Simulation summary

TaMoReS6, Mo_S^0 defect (next to 1 Re and 2 Ta) in a sheet, 27-atom cell
functional: HSEsol
theoretical widest gap in the density of states around EF: 1.317 eV
theoretical HOMO-LUMO gap: 1.317 eV
net spin magnetic moment per cell: 1.965 Bohr magnetons
largest on-site spin moment: 1.912 Bohr magnetons